When SrMg2ZnSi (I4mm) is calculated with r²SCAN (remark: metallic, and in good metals electrons carry most of the heat), the Pugh's ratio B/G is 1.24, the P-wave velocity VP is 5.53 km s⁻¹, the transverse elastic wave velocity vt is 3.45 km s⁻¹, the average sound velocity is 3.80 km s⁻¹, the θD is 397 K and the lower limit of lattice thermal conductivity is 0.85 W m⁻¹ K⁻¹. We ran r²SCAN on TiVCo2 (P4/mmm) (remark: metallic, and in good metals electrons carry most of the heat) and found that its Pugh's ratio B/G is 2.01, its P-wave velocity VP is 6.59 km s⁻¹, its transverse elastic wave velocity vt is 3.60 km s⁻¹, its average sound velocity is 4.02 km s⁻¹, its θD is 513 K and its lower limit of lattice thermal conductivity is 1.4 W m⁻¹ K⁻¹. Experiment gives ZrTiO4 (Pbcn) a refractive index of 2.2 (film, at 500 nm). When ZrTiO4 (P21/c) is calculated with r2SCAN shifted to the HSE06 gap, the refractive index at 589 nm for light polarized at 28° to a is 2.28, the refractive index nb at 589 nm is 2.29 and the refractive index (589 nm, 51° from c) is 2.43. When LiTlNpCl6 (P-31c) is calculated with r2SCAN+rVV10 shifted to the HSE06 gap, the index of refraction at 589 nm for light polarized perpendicular to the c-axis is 1.85 and the real part of the refractive index for E ∥ c at 589 nm is 1.86. When Ba4Ag3 (R-3m) is calculated with r²SCAN, the minimum Ba–Ag interatomic distance is 3.49 Å. We ran r2SCAN shifted to the HSE06 gap on Ra2Cu(OH)6 (P2_1/c) and found that its refractive index at 589 nm for light polarized at 9° to a is 1.70, its refractive index nb at 589 nm is 1.71 and its refractive index at 589 nm nearly normal to the ab plane is 1.73. When YbIrGe (Pnma) is calculated with r²SCAN, the Im ε_inter at ħω = 0.5 eV is 61, the Im ε_inter at ħω = 0.75 eV is 35, the Im ε_inter at ħω = 1 eV is 28, the Im ε_inter at ħω = 1.25 eV is 23, the Im ε_inter at ħω = 1.5 eV is 20 and the Im ε_inter at ħω = 2 eV is 15. When K2CuCl3 (Pnma) is calculated with r2SCAN+rVV10, the elastic modulus c44 is 12.9 GPa, the elastic modulus c55 is 15.5 GPa and the elastic modulus c66 is 11.3 GPa. When La6Sn3O2 (I4/mmm) is calculated with r²SCAN, the Im ε_inter at ħω = 0.5 eV is 25, the Im ε_inter at ħω = 0.75 eV is 16, the Im ε_inter at ħω = 1 eV is 18, the Im ε_inter at ħω = 1.25 eV is 14, the Im ε_inter at ħω = 1.5 eV is 16 and the Im ε_inter at ħω = 2 eV is 12. When BaMg2Ga (Cmcm) is calculated with r²SCAN, the minimum Mg–Ga interatomic distance is 2.82 Å and the minimum Ba–Ga interatomic distance is 3.51 Å. When C10H8CdN2O2S2 (P2_1/c) is calculated with r²SCAN, the r²SCAN bandgap excluding SOC is 2.37 eV. When VMo2Si (Ama2) is calculated with r²SCAN, the unscreened Drude ħω_p is 4.27 eV, the minimum Drude plasma frequency over polarization directions is 4.08 eV, the lowest plasmon energy ħω_pl is 21.92 eV, the opaque-surface solar absorptance α_sol is 38 %, the daylight transmittance of a 10 nm film is 12 % and the spectral width of the indefinite-permittivity range is 0.00 eV. We ran r²SCAN on Sc3RuPt2 (P4/mmm) and found that its modulus of rigidity (G) is 64.8 GPa, its E is 171 GPa, its Poisson's ratio σ is 0.32, its density ρ is 10.1 g/cm³, its bulk modulus B is 155 GPa and its Ranganathan–Ostoja-Starzewski anisotropy index is 0.07. When SrNi5Sb2 (Immm) is calculated with r²SCAN, the magnitude of the Sb quadrupole coupling constant is 129 MHz and the frequency of the uppermost Sb NQR line is 35.5 MHz. When Pt4AuZn10 (R-3m) is calculated with r²SCAN, the N(EF) including spin-orbit coupling is 0.27 per eV per atom. When CuAuZn3 (Cmcm) is calculated with r²SCAN, the unscreened Drude ħω_p is 8.21 eV, the minimum Drude plasma frequency over polarization directions is 8.05 eV, the lowest plasmon energy ħω_pl is 11.59 eV, the −ε1/ε2 at 633 nm is 1.1, the opaque-surface solar absorptance α_sol is 20 % and the daylight transmittance of a 10 nm film is 24 %. When PtC10N2H10Cl2 (P-1) is calculated with r2SCAN+rVV10, the electron occupation of the 2p subshell per nitrogen atom is 3.5, the centre of gravity of the occupied N 2p states with respect to the top of the valence band is -5.97 eV, the electron occupation of the 1s subshell per hydrogen atom is 0.7, the centre of gravity of the occupied H 1s states with respect to the top of the valence band is -6.41 eV, the electron occupation of the 5d subshell per platinum atom is 8.5 and the centre of gravity of the occupied Pt 5d states with respect to the top of the valence band is -1.64 eV. When YMnGa2 (Cmcm) is calculated with r²SCAN, the electron occupation of the 4p subshell per gallium atom is 2.4 and the EF-referenced center of mass of the occupied Ga 4p partial DOS is -2.75 eV. When Zr5PdSb3 (P6_3/mcm) is calculated with r²SCAN, the mean atoms-in-molecules (AIM) charge on Zr is 1.21 e, the mean atoms-in-molecules (AIM) charge on Pd is -1.33 e and the mean atoms-in-molecules (AIM) charge on Sb is -1.57 e. We ran r²SCAN on Heusler Co2MnGa (Fm-3m) and found that its unscreened Drude ħω_p is 3.27 eV, its lowest plasmon energy ħω_pl is 16.21 eV, its opaque-surface solar absorptance α_sol is 47 %, its daylight transmittance of a 10 nm film is 20 % and its mean imaginary dielectric constant ε₂ due to interband transitions at wavelengths of 800 to 2500 nm is 27. We ran r2SCAN+U on Cs2CeFe2O6 (R-3m) and found that its Vzz(Cs) is 5.38 ×10²¹ V/m², its EFG asymmetry (Cs) is 0.00, its magnitude of the Cs quadrupole coupling constant is 0.446 MHz, its frequency of the uppermost Cs NQR line is 0.096 MHz, its Vzz(Fe) is 26.1 ×10²¹ V/m² and its EFG asymmetry (Fe) is 0.00. We ran r²SCAN on BaNiAl9 (P6_3/mmc) and found that its mean atoms-in-molecules (AIM) charge on Ba is 1.09 e, its mean atoms-in-molecules (AIM) charge on Ni is -4.15 e and its mean atoms-in-molecules (AIM) charge on Al is 0.34 e. When Cr5MnCo6 (Cmmm) is calculated with r²SCAN, the Cr 3d partial density of states at the Fermi level per eV per Cr atom is 0.87, the Mn 3d partial density of states at the Fermi level per eV per Mn atom is 0.36 and the Co 3d partial density of states at the Fermi level per eV per Co atom is 0.25. We ran r2SCAN+rVV10 on CsNaZrCl6 (P-31c) and found that its magnitude of the Na quadrupole coupling constant is 0.490 MHz, its frequency of the uppermost Na NQR line is 0.245 MHz, its Vzz(Zr) is -0.76 ×10²¹ V/m², its EFG asymmetry (Zr) is 0.00, its magnitude of the Zr quadrupole coupling constant is 3.25 MHz and its frequency of the uppermost Zr NQR line is 0.975 MHz. We ran r²SCAN on MnNiZnGa (F-43m) and found that its elastic modulus c11 is 136 GPa, its elastic modulus c12 is 131 GPa and its elastic modulus c44 is 97.1 GPa. We ran r²SCAN on Pt15ZnSn4 (P4/mmm) and found that its unscreened Drude ħω_p is 2.04 eV, its minimum Drude plasma frequency over polarization directions is 1.34 eV, its lowest plasmon energy ħω_pl is 22.42 eV, its opaque-surface solar absorptance α_sol is 40 %, its daylight transmittance of a 10 nm film is 10 % and its spectral width of the indefinite-permittivity range is 0.00 eV. When CrSe3 (P2_1/c) is calculated with r2SCAN+rVV10 shifted to the HSE06 gap, the refractive index n (λ → ∞) is 3.27, the ε∞ is 10.7, the RI at 589 nm is 4.00, the zero-frequency electronic birefringence Δn(0) is 0.783, the birefringence (λ = 589 nm) is 1.245 and the direct absorption onset at α = 1 μm⁻¹ is 1.71 eV. We ran r2SCAN+rVV10 on Rb2Te2 (P-62m) and found that its energy separation ΔE to the next valence band is 0.00 eV. We ran r²SCAN on MnPd2Zn (I4/mmm) and found that its mean atoms-in-molecules (AIM) charge on Mn is 0.88 e, its mean atoms-in-molecules (AIM) charge on Pd is -0.62 e and its mean atoms-in-molecules (AIM) charge on Zn is 0.36 e. When Hg3UBr6 (Pnnm) is calculated with r2SCAN+rVV10, the cell volume per atom is 35 A^3/atom. We ran r²SCAN on SrMgAg4In2 (R-3m) and found that its theoretical band-gap energy is 0.0 eV. We ran r²SCAN on Hf2NiAu3 (P4mm) and found that its mean atoms-in-molecules (AIM) charge on Hf is 1.82 e, its mean atoms-in-molecules (AIM) charge on Ni is -0.53 e and its mean atoms-in-molecules (AIM) charge on Au is -1.04 e.